r²SCAN run on (10-12) grain boundary in Ru with C substituted at the large-volume site (2× supercell) finished: excess volume V_ex = 0.556 angstrom, specific grain boundary resistance = 0.726 fΩ m²
r²SCAN run on iridium Σ5(210) boundary with an interstitial nitrogen impurity at site #1 finished: excess volume V_ex = 0.684 angstrom, specific grain boundary resistance = 0.879 fΩ m²
r²SCAN run on a Σ17(223) grain boundary in Co with C in hole 1 finished: excess volume V_ex = 0.0734 angstrom, specific grain boundary resistance = 0.843 fΩ m²
r²SCAN run on Σ11(332) W grain boundary with F segregated to interstitial site 1 finished: excess volume V_ex = 0.616 angstrom, specific grain boundary resistance = 1.513 fΩ m²